Calculated properties

LuCsTe2(11-20) [P6_3/mmc, hexagonal], 11.0-Å-thick slab | hybrid DFT (HSE06) | γ_surf: 0.37 J/m²
Ga3NPSb(1 0 0) [Imm2, orthorhombic], 5.5-Å-thick slab | DFT (r2SCAN) | γ_surf: 0.65 J/m²
Ni3CoFe(0 0 1) [Cmcm, orthorhombic], 6.9-Å-thick slab | DFT (PBEsol) | γ_surf: 2.76 J/m²
Cs2AuCdO [P21/m], (010) surface, 7.3 Å film | r²SCAN+D3(BJ) | γ_surf: 0.43 J/m²
PtTa4(1 0 0) [I4/m, tetragonal], 10.6-Å-thick slab | r²SCAN+D3(BJ)+SOC | γ_surf: 3.14 J/m²
Ag3Au4Pd(1 0 0) [I4/mmm, tetragonal], 8.1-Å-thick slab | HSE12s (remark: doubtful: it includes the strain energy of another functional's geometry) | γ_surf: 0.94 J/m²
zirconium monogermanide(0 1 0) [Cmcm, orthorhombic], 15.1-Å-thick slab | r²SCAN+SOC (remark: doubtful: it includes the strain energy of another functional's geometry) | γ_surf: 1.48 J/m²
Cs2GeF2Cl4(1 0 0) [I4/mmm, tetragonal], 10.5-Å-thick slab | DFT (LDA) (remark: doubtful: it includes the strain energy of another functional's geometry) | γ_surf: 0.16 J/m²
half-Heusler PdMgSb(1 1 0) [F-43m, cubic], 6.6-Å-thick slab | hybrid DFT (HSE06) (remark: doubtful: it includes the strain energy of another functional's geometry) | γ_surf: 0.98 J/m²
Y5SiSe5(0 1 0) [C2/m, monoclinic], 8.5-Å-thick slab | DFT (r2SCAN) | γ_surf: 0.60 J/m²
Ir2LaGeP(1 0 0) [P4/nmm, tetragonal], 8.3-Å-thick slab | PET-OMat-S (machine-learned potential) | γ_surf: 0.95 J/m²
BaAu2InBi [I-4m2], (100) surface, 4.7 Å film | HISS+SOC (remark: doubtful: it includes the strain energy of another functional's geometry) | γ_surf: 0.55 J/m²
Cu6Ag(0 1 0) [Immm, orthorhombic], 3.5-Å-thick slab | DFT (r2SCAN) | γ_surf: 1.61 J/m²
Pt2Nb(1 1 0) [I4/mmm, tetragonal], 9.6-Å-thick slab | hybrid DFT (HSE06) (remark: doubtful: it includes the strain energy of another functional's geometry) | γ_surf: 1.92 J/m²
strontium titanium trioxide(10-11) [R-3, rhombohedral], 13.3-Å-thick slab | DFT (r2SCAN) | γ_surf: 0.82 J/m²
Li9BiSb2 [Immm], (001) surface, 6.9 Å film | DFT (PBEsol) | γ_surf: 0.64 J/m²
Zr5C4N(0 1 0) [Immm, orthorhombic], 4.6-Å-thick slab | DFT (r2SCAN) | γ_surf: 1.78 J/m²
CuScSrSeTe2(1 1 0) [Cmcm, orthorhombic], 4.0-Å-thick slab | DFT (r2SCAN) | γ_surf: 0.57 J/m²
V2Ti2O7 [C2/m], (010) surface, 8.6 Å film | r²SCAN+D3(BJ)-ATM (remark: doubtful: it includes the strain energy of another functional's geometry) | γ_surf: 1.30 J/m²
Cu4NiRh(1 1 0) [P4/mmm, tetragonal], 7.3-Å-thick slab | DFT (PBEsol) | γ_surf: 2.08 J/m²
InY3S(1 0 0) [Cmcm, orthorhombic], 5.8-Å-thick slab | DFT (PBEsol) | γ_surf: 1.25 J/m²
AuNi3Sn3 [Cm], (010) surface, 10.0 Å film | r²SCAN+rVV10 (remark: doubtful: it includes the strain energy of another functional's geometry) | γ_surf: 1.48 J/m²
Ga4InAs2Sb3(11-20) [R3m, rhombohedral], 6.4-Å-thick slab | DFT (LDA) (remark: doubtful: it includes the strain energy of another functional's geometry) | γ_surf: 0.67 J/m²
MoZr2B6(10-10) [P6/mmm, hexagonal], 13.9-Å-thick slab | hybrid DFT (HSE06) (remark: doubtful: it includes the strain energy of another functional's geometry) | γ_surf: 2.89 J/m²
Ti2Zr3N5(0 0 1) [I4/mmm, tetragonal], 11.1-Å-thick slab | r²SCAN+D3(BJ)-ATM | γ_surf: 1.51 J/m²
BaTeSe(0 1 0) [Imm2, orthorhombic], 11.0-Å-thick slab | hybrid DFT (HSE06) (remark: doubtful: it includes the strain energy of another functional's geometry) | γ_surf: 0.32 J/m²
AlCo2Ir(1 1 0) [P4/mmm, tetragonal], 3.7-Å-thick slab | DFT (PBEsol) | γ_surf: 2.66 J/m²
CrAsSe(0 0 1) [P2_13, cubic], 12.1-Å-thick slab | mBEEF (remark: doubtful: it includes the strain energy of another functional's geometry) | γ_surf: 0.70 J/m²
Ir2Zr(0 0 1) [I4_1/amd, tetragonal], 12.3-Å-thick slab | PET-OMat-S (machine-learned potential) | γ_surf: 2.16 J/m²
Sn3ScMg2(0 1 0) [Cmmm, orthorhombic], 7.1-Å-thick slab | BEEF-vdW | γ_surf: 0.48 J/m²
Pt2MgCa2(1 0 0) [Immm, orthorhombic], 4.3-Å-thick slab | hybrid DFT (HSE06) (remark: doubtful: it includes the strain energy of another functional's geometry) | γ_surf: 0.92 J/m²
Au2MnMg(1 1 0) [Fm-3m, cubic], 9.0-Å-thick slab | DFT (PBEsol) | γ_surf: 1.16 J/m²